Calculated properties

Within PET-OMAD-S (machine-learned potential), indium at the silver position (4-fold site) in tetragonal Ba$_2$Ag$_3$GaSn$_4$ (space group P$\bar{4}$m2, #115) (1 out of 12) is found to have a ΔE$_{sub}$ of -0.13 eV.
Within WC, Co substituting for Be in zinc-blende BeS (space group F-43m) (1 in 27) (remark: doubtful: it includes the strain energy of another functional's geometry) is found to have a ΔE$_{sub}$ of 2.38 eV.
Sr substituting for Ca in CaSnO3 (space group R-3) (1 in 6) was studied in optB88-vdW (remark: doubtful: it includes the strain energy of another functional's geometry), where its ΔE$_{sub}$ equals 0.31 eV.
Within PBEsol, Ba substituting for Sr in SrYIr4 (space group F-43m) (1 in 4) is found to have a ΔE$_{sub}$ of 0.83 eV.
Bismuth at the arsenic position in tetragonal Ag$_2$InAsTe$_4$ (space group I$\bar{4}$, #82) (1 out of 4) was studied in r²SCAN, where its ΔE$_{sub}$ equals -0.69 eV.
Hafnium at the indium position (6-fold site) in rhombohedral In$_3$Se$_4$ (space group R$\bar{3}$m, #166) (1 out of 12) was studied in r²SCAN (remark: doubtful: it includes the strain energy of another functional's geometry), where its ΔE$_{sub}$ equals -0.92 eV.
Germanium at the arsenic position (site 1 of 4) in orthorhombic Ga$_8$As$_5$Sb$_3$ (space group Pmm2, #25) (1 out of 10) was studied in LDA (remark: doubtful: it includes the strain energy of another functional's geometry), where its ΔE$_{sub}$ equals 0.86 eV.
Tin at the arsenic position (site 1 of 5) in rhombohedral Ga$_3$Al$_4$P$_2$As$_5$ (space group R3m, #160) (1 out of 15) was studied in r²SCAN+rVV10 (remark: doubtful: it includes the strain energy of another functional's geometry), where its ΔE$_{sub}$ equals 1.92 eV.
Within PBEsol, calcium at the yttrium position (17-fold site) in tetragonal YSi$_3$ (space group I4/mmm, #139) (1 out of 8) (remark: doubtful) is found to have a ΔE$_{sub}$ of 0.72 eV.
Within BEEF-vdW, an In dopant on a Sn site (InSn) in monoclinic Cu₂HgSnSSe₃ (space group Cm) (1 in 4) (remark: doubtful: it includes the strain energy of another functional's geometry) is found to have a ΔE$_{sub}$ of -0.22 eV.
Within SevenNet-l3i5 (machine-learned potential), gold at the nickel position (3-fold site) in monoclinic Ti$_4$NbNi$_3$Ge$_4$ (space group Pm, #6) (1 out of 6) is found to have a ΔE$_{sub}$ of 0.90 eV.
Beryllium at the germanium position in α-germanium telluride (1 out of 16) was studied in PBEsol, where its ΔE$_{sub}$ equals 0.39 eV.
Iron at the chromium position (site 2 of 2) in rhombohedral MgCr$_4$S$_8$ (space group R$\bar{3}$m, #166) (1 out of 8) was studied in mBEEF (remark: doubtful: it includes the strain energy of another functional's geometry), where its ΔE$_{sub}$ equals 1.12 eV.
Phosphorus at the tellurium position in rocksalt gallium telluride (space group Fm$\bar{3}$m, #225) (1 out of 16) was studied in PBEsol, where its ΔE$_{sub}$ equals 0.53 eV.
Within PBEsol, aluminum at the silicon position in hexagonal La$_2$RhSi$_3$ (space group P6/mmm, #191) (1 out of 12) is found to have a ΔE$_{sub}$ of 0.90 eV.
Within rev-vdW-DF2, indium at the silver position in monoclinic AgCuAu$_2$Sn$_2$ (space group C2/m, #12) (1 out of 6) (remark: doubtful: it includes the strain energy of another functional's geometry) is found to have a ΔE$_{sub}$ of 0.09 eV.
Within HSE06, platinum at the silver position in tetragonal SrAgCuSi$_2$ (space group I$\bar{4}$m2, #119) (1 out of 5) is found to have a ΔE$_{sub}$ of -1.93 eV.
Potassium at the strontium position in cubic SrCa$_7$ (space group Fm$\bar{3}$m, #225) (1 out of 4) was studied in PBEsol, where its ΔE$_{sub}$ equals 0.61 eV.
Scandium at the yttrium position (8-fold site) in hexagonal Y$_5$Ge$_3$O (space group P6$_3$/mcm, #193) (1 out of 20) was studied in PET-OMAD-S (machine-learned potential), where its ΔE$_{sub}$ equals -0.08 eV.
Antimony at the lead position (site 2 of 3) in orthorhombic Pb$_4$SSe$_3$ (space group Imm2, #44) (1 out of 16) was studied in SevenNet-0 (machine-learned potential), where its ΔE$_{sub}$ equals 0.87 eV.
Ta substituting for Nb in SnNb2O6 (space group C2/c) (1 in 8) was studied in r²SCAN+SOC (remark: doubtful: it includes the strain energy of another functional's geometry), where its ΔE$_{sub}$ equals -0.68 eV.
Within r²SCAN, cobalt at the copper position in monoclinic MgNi$_2$Cu$_3$ (space group C2/m, #12) (1 out of 18) (remark: doubtful: it includes the strain energy of another functional's geometry) is found to have a ΔE$_{sub}$ of 0.50 eV.
S substituting for O in Hg5O4Cl2 (space group Ibam) (1 in 16) was studied in LDA (remark: doubtful: it includes the strain energy of another functional's geometry), where its ΔE$_{sub}$ equals 0.72 eV.
Silver at the cadmium position (site 5 of 7) in rhombohedral Cd$_7$Se$_6$Te (space group R3m, #160) (1 out of 21) was studied in r²SCAN, where its ΔE$_{sub}$ equals 1.95 eV.